Relaxed structures from a DFT study of Os on Ir's site at the 1/2⟨110⟩ 60° dislocation in Ir (Fm-3m)

They can include metastable forms and reference structures, such as a clean host or a free molecule. Learned potentials proposed many of the starting structures, and made any amorphous part.

The defect in the dipole's cell (Ir629Os), relaxed in PBEsol with the first 417 atoms held:
630
Lattice="41.2196 0 -0.6772 1.2199 26.5685 0.7014 0 0 8.1259" pbc="T T T"
Ir 34.02 0.874 -0.262
Ir 29.19 1.041 -0.292
Ir 24.336 1.26 -0.314
Ir 38.848 0.854 -0.192
Ir 35.643 3.057 -0.193
Ir 30.854 3.17 -0.224
Ir 26.027 3.374 -0.24
Ir 32.51 5.323 -0.163
Ir 27.737 5.492 -0.171
Ir 22.82 5.698 -0.175
Ir 40.429 3.069 -0.131
Ir 37.247 5.254 -0.142
Ir 24.94 7.872 -0.109
Ir 20.484 8.04 -0.073
Ir 26.536 10.019 -0.053
Ir 16.011 7.983 0.024
Ir 21.998 10.23 -0.01
Ir 23.564 12.403 0.025
Ir 17.475 10.246 0.074
Ir 19.005 12.484 0.07
Ir 15.953 14.682 0.139
Ir 20.551 14.695 0.09
Ir 22.118 16.889 0.12
Ir 12.946 10.178 0.213
Ir 14.444 12.432 0.158
Ir 11.351 14.57 0.23
Ir 23.715 19.074 0.159
Ir 25.382 21.24 0.206
Ir 11.497 7.925 0.259
Ir 9.859 12.287 0.304
Ir 27.056 23.379 0.269
Ir 28.732 25.497 0.338
Ir 23.893 25.694 0.313
Ir 8.376 9.992 0.387
Ir 5.27 12.09 0.448
Ir 6.76 14.384 0.36
Ir 2.274 7.549 0.544
Ir 6.922 7.704 0.468
Ir 3.773 9.811 0.503
Ir 2.463 0.949 0.604
Ir 3.997 3.19 0.607
Ir 0.762 5.301 0.563
Ir 5.506 5.436 0.586
Ir 7.292 1.122 0.678
Ir 8.803 3.365 0.669
Ir 10.305 5.602 0.677
Ir 12.145 1.304 0.775
Ir 17.028 1.386 0.948
Ir 13.699 3.519 0.879
Ir 21.9 1.357 1.022
Ir 18.641 3.585 1.041
Ir 36.431 0.846 1.119
Ir 31.609 0.943 1.074
Ir 26.766 1.15 1.052
Ir 33.252 3.097 1.143
Ir 28.447 3.265 1.122
Ir 23.597 3.489 1.104
Ir 15.245 5.711 1.092
Ir 38.034 3.048 1.187
Ir 34.88 5.274 1.2
Ir 39.614 5.263 1.228
Ir 30.131 5.398 1.186
Ir 25.317 5.599 1.183
Ir 20.22 5.746 1.175
Ir 27.206 7.746 1.238
Ir 18.258 8.008 1.315
Ir 22.705 7.995 1.259
Ir 24.265 10.141 1.319
Ir 2.131 25.277 1.271
Ir 19.733 10.259 1.379
Ir 21.284 12.469 1.398
Ir 22.851 14.649 1.43
Ir 5.482 23.209 1.39
Ir 6.988 25.452 1.382
Ir 13.752 7.978 1.495
Ir 15.216 10.219 1.49
Ir 16.726 12.467 1.462
Ir 13.652 14.636 1.533
Ir 18.251 14.704 1.465
Ir 24.428 16.827 1.468
Ir 15.171 16.891 1.512
Ir 19.802 16.921 1.481
Ir 12.038 19.034 1.535
Ir 16.707 19.131 1.51
Ir 21.382 19.122 1.511
Ir 8.789 21.141 1.481
Ir 13.537 21.285 1.504
Ir 18.272 21.353 1.531
Ir 10.291 23.387 1.456
Ir 15.081 23.522 1.514
Ir 11.82 25.629 1.454
Ir 12.154 12.372 1.579
Ir 9.054 14.484 1.645
Ir 10.546 16.768 1.584
Ir 7.398 18.868 1.626
Ir 23.007 21.306 1.554
Ir 24.653 23.467 1.613
Ir 19.867 23.557 1.579
Ir 16.652 25.742 1.564
Ir 21.483 25.749 1.647
Ir 9.222 7.81 1.74
Ir 10.664 10.097 1.656
Ir 7.565 12.187 1.735
Ir 5.95 16.577 1.71
Ir 26.309 25.604 1.682
Ir 6.079 9.893 1.807
Ir 0.049 0.886 1.904
Ir 1.602 3.119 1.934
Ir 3.131 5.362 1.928
Ir 4.603 7.618 1.871
Ir 4.875 1.031 1.997
Ir 6.399 3.274 1.99
Ir 7.892 5.521 1.958
Ir 9.719 1.218 2.072
Ir 11.224 3.461 2.081
Ir 14.583 1.353 2.225
Ir 19.468 1.397 2.347
Ir 16.165 3.555 2.34
Ir 12.782 5.647 2.277
Ir 34.02 0.874 2.447
Ir 29.19 1.041 2.416
Ir 24.336 1.26 2.395
Ir 21.138 3.581 2.435
Ir 38.848 0.854 2.517
Ir 35.643 3.057 2.515
Ir 30.854 3.17 2.485
Ir 26.027 3.374 2.469
Ir 32.51 5.323 2.546
Ir 27.737 5.492 2.538
Ir 17.706 5.741 2.507
Ir 22.82 5.698 2.534
Ir 40.429 3.069 2.577
Ir 37.247 5.254 2.567
Ir 24.94 7.872 2.6
Ir 20.484 8.04 2.636
Ir 16.011 7.983 2.732
Ir 26.536 10.019 2.656
Ir 21.998 10.23 2.698
Ir 23.564 12.403 2.733
Ir 4.559 25.355 2.693
Ir 17.475 10.246 2.783
Ir 19.005 12.484 2.778
Ir 15.953 14.682 2.848
Ir 20.551 14.695 2.799
Ir 17.486 16.921 2.847
Ir 22.118 16.889 2.828
Ir 6.395 21.055 2.807
Ir 11.166 21.22 2.848
Ir 7.888 23.301 2.78
Ir 12.688 23.464 2.837
Ir 9.407 25.544 2.772
Ir 12.946 10.178 2.922
Ir 14.444 12.432 2.867
Ir 11.351 14.57 2.938
Ir 12.857 16.839 2.896
Ir 9.711 18.96 2.923
Ir 14.371 19.093 2.871
Ir 19.045 19.142 2.863
Ir 23.715 19.074 2.867
Ir 25.382 21.24 2.915
Ir 15.905 21.333 2.87
Ir 20.639 21.343 2.898
Ir 17.475 23.554 2.904
Ir 14.233 25.7 2.857
Ir 11.497 7.925 2.968
Ir 9.859 12.287 3.013
Ir 8.244 16.68 2.993
Ir 27.056 23.379 2.977
Ir 22.258 23.529 2.953
Ir 28.732 25.497 3.046
Ir 23.893 25.694 3.022
Ir 19.07 25.762 2.969
Ir 8.376 9.992 3.096
Ir 6.76 14.384 3.069
Ir 6.922 7.704 3.177
Ir 3.773 9.811 3.212
Ir 5.27 12.09 3.156
Ir 2.463 0.949 3.312
Ir 3.997 3.19 3.316
Ir 0.762 5.301 3.272
Ir 5.506 5.436 3.295
Ir 2.274 7.549 3.253
Ir 7.292 1.122 3.386
Ir 8.803 3.365 3.377
Ir 10.305 5.602 3.386
Ir 12.145 1.304 3.484
Ir 13.699 3.519 3.587
Ir 17.028 1.386 3.657
Ir 21.9 1.357 3.731
Ir 18.641 3.585 3.749
Ir 36.431 0.846 3.828
Ir 31.609 0.943 3.783
Ir 26.766 1.15 3.761
Ir 28.447 3.265 3.831
Ir 23.597 3.489 3.813
Ir 15.245 5.711 3.801
Ir 38.034 3.048 3.895
Ir 33.252 3.097 3.852
Ir 34.88 5.274 3.908
Ir 39.614 5.263 3.937
Ir 30.131 5.398 3.894
Ir 25.317 5.599 3.892
Ir 20.22 5.746 3.883
Ir 27.206 7.746 3.947
Ir 18.258 8.008 4.023
Ir 22.705 7.995 3.968
Ir 24.265 10.141 4.028
Ir 2.131 25.277 3.98
Ir 19.733 10.259 4.088
Ir 21.284 12.469 4.106
Ir 22.851 14.649 4.139
Ir 5.482 23.209 4.098
Ir 6.988 25.452 4.091
Ir 13.752 7.978 4.203
Ir 15.216 10.219 4.199
Ir 16.726 12.467 4.17
Ir 13.652 14.636 4.241
Ir 18.251 14.704 4.174
Ir 24.428 16.827 4.177
Ir 15.171 16.891 4.221
Ir 19.802 16.921 4.19
Ir 12.038 19.034 4.244
Ir 16.707 19.132 4.218
Ir 21.382 19.122 4.219
Ir 8.789 21.141 4.19
Ir 13.537 21.285 4.213
Ir 18.272 21.353 4.239
Ir 10.291 23.387 4.164
Ir 15.081 23.522 4.222
Ir 11.82 25.629 4.163
Ir 12.154 12.372 4.288
Ir 10.546 16.768 4.292
Ir 7.398 18.868 4.335
Ir 23.007 21.306 4.263
Ir 24.653 23.467 4.322
Ir 19.867 23.557 4.287
Ir 16.652 25.742 4.273
Ir 9.222 7.81 4.449
Ir 10.664 10.097 4.365
Ir 7.565 12.187 4.444
Ir 9.054 14.484 4.353
Ir 5.95 16.577 4.419
Ir 26.309 25.604 4.39
Ir 21.483 25.749 4.355
Ir 6.079 9.893 4.516
Ir 0.049 0.886 4.613
Ir 1.602 3.119 4.642
Ir 3.131 5.362 4.637
Ir 4.603 7.618 4.579
Ir 4.875 1.031 4.705
Ir 6.399 3.274 4.699
Ir 7.892 5.521 4.667
Ir 9.719 1.218 4.78
Ir 11.224 3.461 4.79
Ir 14.583 1.353 4.933
Ir 16.165 3.555 5.048
Ir 12.782 5.647 4.985
Ir 29.19 1.041 5.125
Ir 24.336 1.26 5.103
Ir 19.468 1.397 5.056
Ir 21.138 3.581 5.144
Ir 34.02 0.874 5.156
Ir 38.848 0.854 5.226
Ir 35.643 3.057 5.224
Ir 30.854 3.17 5.194
Ir 26.027 3.374 5.178
Ir 27.737 5.492 5.246
Ir 17.706 5.741 5.216
Ir 22.82 5.698 5.243
Ir 40.429 3.069 5.286
Ir 32.51 5.323 5.254
Ir 37.247 5.254 5.275
Ir 24.94 7.872 5.308
Ir 20.484 8.04 5.344
Ir 16.011 7.983 5.441
Ir 26.536 10.019 5.365
Ir 21.998 10.23 5.407
Ir 23.564 12.403 5.442
Ir 4.559 25.355 5.402
Ir 17.475 10.246 5.492
Ir 19.005 12.484 5.487
Ir 20.551 14.695 5.508
Ir 22.118 16.889 5.537
Ir 6.395 21.055 5.516
Ir 7.888 23.301 5.489
Ir 12.688 23.464 5.546
Ir 9.407 25.544 5.481
Ir 12.946 10.178 5.63
Ir 14.444 12.432 5.576
Ir 11.351 14.57 5.647
Ir 15.953 14.682 5.556
Ir 12.857 16.839 5.605
Ir 17.486 16.921 5.556
Ir 9.711 18.96 5.631
Ir 14.371 19.093 5.58
Ir 19.045 19.142 5.572
Ir 23.715 19.074 5.576
Ir 11.166 21.22 5.557
Ir 25.382 21.24 5.623
Ir 15.905 21.333 5.579
Ir 20.639 21.343 5.607
Ir 17.475 23.554 5.613
Ir 14.233 25.7 5.565
Ir 11.497 7.925 5.676
Ir 9.859 12.287 5.722
Ir 8.244 16.68 5.702
Ir 27.056 23.379 5.686
Ir 22.258 23.529 5.662
Ir 23.893 25.694 5.73
Ir 19.07 25.762 5.678
Ir 8.376 9.992 5.804
Ir 6.76 14.384 5.778
Ir 28.732 25.497 5.755
Ir 6.922 7.704 5.885
Ir 3.773 9.811 5.921
Ir 5.27 12.09 5.865
Ir 2.463 0.949 6.021
Ir 3.997 3.19 6.024
Ir 0.762 5.301 5.981
Ir 5.506 5.436 6.003
Ir 2.274 7.549 5.961
Ir 7.292 1.122 6.095
Ir 8.803 3.365 6.086
Ir 10.305 5.602 6.094
Ir 12.145 1.304 6.192
Ir 13.699 3.519 6.296
Ir 17.028 1.386 6.366
Ir 21.9 1.357 6.439
Ir 36.431 0.846 6.537
Ir 31.609 0.943 6.492
Ir 26.766 1.15 6.47
Ir 28.447 3.265 6.539
Ir 23.597 3.489 6.521
Ir 18.641 3.585 6.458
Ir 15.245 5.711 6.509
Ir 38.034 3.048 6.604
Ir 33.252 3.097 6.561
Ir 34.88 5.274 6.617
Ir 39.614 5.263 6.645
Ir 30.131 5.398 6.603
Ir 25.317 5.599 6.6
Ir 20.22 5.746 6.592
Ir 27.206 7.746 6.655
Ir 18.258 8.008 6.732
Ir 22.705 7.995 6.677
Ir 24.265 10.141 6.737
Ir 2.131 25.277 6.689
Ir 19.733 10.259 6.796
Ir 21.284 12.469 6.815
Ir 22.851 14.649 6.848
Ir 5.482 23.209 6.807
Ir 6.988 25.452 6.799
Ir 13.752 7.978 6.912
Ir 15.216 10.219 6.908
Ir 16.726 12.467 6.879
Ir 18.251 14.704 6.882
Ir 24.428 16.827 6.886
Ir 15.171 16.891 6.929
Ir 19.802 16.921 6.899
Ir 16.707 19.132 6.927
Ir 21.382 19.122 6.928
Ir 8.789 21.141 6.899
Ir 13.537 21.285 6.922
Ir 18.272 21.353 6.948
Ir 10.291 23.387 6.873
Ir 15.081 23.522 6.931
Ir 11.82 25.629 6.871
Ir 12.154 12.372 6.997
Ir 13.652 14.636 6.95
Ir 10.546 16.768 7.001
Ir 7.398 18.868 7.043
Ir 12.038 19.034 6.952
Ir 23.007 21.306 6.971
Ir 24.653 23.467 7.03
Ir 19.867 23.557 6.996
Ir 16.652 25.742 6.982
Ir 10.664 10.097 7.074
Ir 9.054 14.484 7.062
Ir 5.95 16.577 7.128
Ir 26.309 25.604 7.099
Ir 21.483 25.749 7.064
Ir 9.222 7.81 7.158
Ir 6.079 9.893 7.224
Ir 7.565 12.187 7.153
Ir 0.049 0.886 7.322
Ir 3.131 5.362 7.346
Ir 4.603 7.618 7.288
Ir 4.875 1.031 7.414
Ir 1.602 3.119 7.351
Ir 6.399 3.274 7.407
Ir 7.892 5.521 7.376
Ir 9.719 1.218 7.489
Ir 11.224 3.461 7.498
Ir 14.583 1.353 7.642
Ir 12.782 5.647 7.694
Ir 19.468 1.397 7.765
Ir 16.165 3.555 7.757
Ir 21.138 3.581 7.852
Ir 17.706 5.741 7.925
Ir 4.559 25.355 8.11
Ir 6.395 21.055 8.225
Ir 7.888 23.301 8.198
Ir 9.407 25.544 8.19
Ir 12.857 16.839 8.313
Ir 17.486 16.921 8.265
Ir 9.711 18.96 8.34
Ir 14.371 19.093 8.289
Ir 19.045 19.142 8.28
Ir 11.166 21.22 8.266
Ir 15.905 21.333 8.287
Ir 20.639 21.343 8.316
Ir 12.688 23.464 8.254
Ir 17.475 23.554 8.321
Ir 14.233 25.7 8.274
Ir 8.244 16.68 8.411
Ir 22.258 23.529 8.371
Ir 19.07 25.762 8.387
Ir 34.148 7.5 -0.118
Ir 38.822 7.468 -0.115
Ir 29.503 7.642 -0.119
Ir 35.735 9.696 -0.085
Ir 40.366 9.702 -0.11
Ir 31.114 9.809 -0.073
Ir 37.291 11.905 -0.064
Ir 38.826 14.13 -0.053
Ir 40.341 16.377 -0.075
Ir 41.805 18.627 -0.057
Ir 32.689 11.978 -0.032
Ir 28.118 12.182 -0.007
Ir 34.268 14.168 0.005
Ir 29.709 14.35 0.037
Os 35.825 16.362 0.029
Ir 25.145 14.57 0.064
Ir 31.287 16.509 0.081
Ir 26.727 16.74 0.107
Ir 37.316 18.568 0.09
Ir 32.859 18.654 0.14
Ir 28.34 18.903 0.157
Ir 35.217 20.874 0.219
Ir 30.178 21.048 0.21
Ir 40.238 20.881 0.269
Ir 36.831 23.015 0.337
Ir 31.899 23.158 0.285
Ir 3.664 16.477 0.445
Ir 38.463 25.213 0.426
Ir 33.595 25.281 0.364
Ir 2.171 14.211 0.517
Ir 41.779 23.073 0.463
Ir 0.67 11.952 0.553
Ir 36.483 7.47 1.238
Ir 41.159 7.496 1.235
Ir 31.819 7.558 1.235
Ir 33.421 9.738 1.276
Ir 38.05 9.683 1.259
Ir 28.818 9.904 1.289
Ir 34.993 11.929 1.308
Ir 39.589 11.915 1.266
Ir 30.4 12.073 1.335
Ir 36.543 14.138 1.331
Ir 41.102 14.161 1.256
Ir 38.078 16.352 1.335
Ir 3.973 20.985 1.345
Ir 25.841 12.299 1.363
Ir 31.985 14.238 1.375
Ir 27.43 14.466 1.405
Ir 33.563 16.4 1.404
Ir 39.549 18.616 1.397
Ir 29.013 16.631 1.45
Ir 35.084 18.562 1.464
Ir 30.618 18.783 1.506
Ir 26.036 19 1.513
Ir 32.642 20.939 1.566
Ir 37.769 20.857 1.58
Ir 27.77 21.152 1.564
Ir 29.472 23.274 1.63
Ir 39.316 23.04 1.737
Ir 34.343 23.051 1.657
Ir 36.027 25.219 1.743
Ir 31.16 25.386 1.703
Ir 4.465 14.287 1.794
Ir 40.907 25.24 1.844
Ir 1.461 9.747 1.895
Ir 2.971 12.011 1.86
Ir 1.385 16.41 1.886
Ir 2.839 18.653 1.851
Ir 1.478 20.936 2.42
Ir 34.148 7.5 2.59
Ir 38.821 7.469 2.594
Ir 29.502 7.64 2.589
Ir 35.734 9.695 2.624
Ir 40.366 9.702 2.598
Ir 31.114 9.81 2.636
Ir 37.292 11.899 2.648
Ir 40.344 16.378 2.639
Ir 32.693 11.984 2.676
Ir 28.118 12.182 2.702
Ir 38.821 14.132 2.658
Ir 34.264 14.157 2.715
Ir 29.709 14.35 2.745
Ir 35.824 16.351 2.717
Ir 41.805 18.627 2.653
Ir 3.046 23.115 2.666
Ir 25.145 14.57 2.772
Ir 31.284 16.511 2.793
Ir 26.727 16.74 2.817
Ir 32.863 18.648 2.848
Ir 37.305 18.589 2.803
Ir 28.339 18.902 2.865
Ir 35.228 20.878 2.929
Ir 30.178 21.048 2.918
Ir 40.238 20.881 2.977
Ir 36.835 23.021 3.046
Ir 31.898 23.158 2.993
Ir 5.106 18.754 3.079
Ir 38.464 25.215 3.134
Ir 33.595 25.281 3.073
Ir 2.171 14.21 3.225
Ir 3.663 16.477 3.155
Ir 41.779 23.073 3.172
Ir 0.67 11.952 3.262
Ir 36.483 7.469 3.947
Ir 41.159 7.496 3.943
Ir 31.819 7.558 3.943
Ir 33.421 9.737 3.985
Ir 38.051 9.68 3.968
Ir 28.818 9.905 3.998
Ir 34.993 11.927 4.018
Ir 39.59 11.914 3.975
Ir 30.4 12.073 4.043
Ir 36.543 14.128 4.047
Ir 41.102 14.159 3.964
Ir 38.077 16.355 4.05
Ir 25.841 12.299 4.071
Ir 31.986 14.241 4.084
Ir 27.43 14.466 4.114
Ir 33.56 16.402 4.12
Ir 39.546 18.615 4.105
Ir 3.972 20.985 4.053
Ir 29.012 16.632 4.16
Ir 35.084 18.57 4.181
Ir 30.618 18.785 4.214
Ir 26.035 19.001 4.222
Ir 32.642 20.939 4.274
Ir 37.768 20.862 4.291
Ir 27.77 21.152 4.273
Ir 29.471 23.273 4.339
Ir 39.317 23.041 4.446
Ir 34.344 23.051 4.366
Ir 31.159 25.386 4.411
Ir 4.466 14.286 4.503
Ir 36.027 25.22 4.452
Ir 1.461 9.747 4.604
Ir 2.972 12.011 4.569
Ir 1.387 16.41 4.595
Ir 2.84 18.654 4.56
Ir 40.908 25.241 4.553
Ir 1.477 20.937 5.128
Ir 34.148 7.5 5.299
Ir 38.821 7.469 5.302
Ir 29.502 7.64 5.298
Ir 35.734 9.694 5.333
Ir 40.366 9.702 5.307
Ir 31.114 9.81 5.345
Ir 40.344 16.378 5.339
Ir 37.293 11.898 5.35
Ir 32.693 11.984 5.386
Ir 28.117 12.182 5.41
Ir 38.821 14.134 5.365
Ir 34.264 14.157 5.419
Ir 41.805 18.628 5.36
Ir 3.046 23.115 5.375
Ir 29.709 14.35 5.454
Ir 25.145 14.57 5.481
Ir 35.819 16.359 5.467
Ir 31.284 16.51 5.495
Ir 26.728 16.74 5.524
Ir 37.306 18.589 5.506
Ir 32.862 18.648 5.554
Ir 28.34 18.903 5.574
Ir 35.228 20.877 5.631
Ir 30.178 21.048 5.627
Ir 40.238 20.882 5.686
Ir 31.899 23.158 5.701
Ir 5.106 18.754 5.788
Ir 36.834 23.022 5.755
Ir 38.464 25.214 5.843
Ir 33.595 25.281 5.78
Ir 2.171 14.21 5.934
Ir 3.663 16.477 5.862
Ir 41.779 23.073 5.88
Ir 0.67 11.951 5.971
Ir 36.483 7.469 6.656
Ir 41.159 7.496 6.652
Ir 31.819 7.558 6.652
Ir 33.421 9.738 6.693
Ir 38.05 9.683 6.677
Ir 28.818 9.904 6.706
Ir 34.993 11.93 6.727
Ir 39.589 11.915 6.683
Ir 41.102 14.161 6.672
Ir 30.4 12.073 6.751
Ir 25.841 12.299 6.78
Ir 36.541 14.142 6.763
Ir 31.985 14.239 6.794
Ir 27.43 14.466 6.823
Ir 33.561 16.402 6.836
Ir 38.075 16.358 6.765
Ir 39.549 18.619 6.813
Ir 3.973 20.985 6.762
Ir 29.013 16.632 6.869
Ir 35.081 18.565 6.897
Ir 30.618 18.783 6.922
Ir 26.036 19 6.931
Ir 32.642 20.939 6.981
Ir 37.765 20.857 7.001
Ir 27.771 21.152 6.981
Ir 29.472 23.274 7.048
Ir 34.344 23.052 7.074
Ir 31.16 25.386 7.12
Ir 4.465 14.287 7.212
Ir 39.315 23.039 7.155
Ir 36.027 25.219 7.161
Ir 1.461 9.747 7.313
Ir 2.971 12.011 7.277
Ir 1.385 16.41 7.304
Ir 2.839 18.653 7.269
Ir 40.907 25.24 7.261
Ir 1.477 20.936 7.837
Ir 3.046 23.114 8.084
Ir 5.105 18.755 8.496
